DFT results

We ran r2SCAN+rVV10 on magnesium hexafluoroarsenate (Mg(AsF₆)₂) in P-1, no. 2 and found that its CBM effective mass is 0.94 m_0.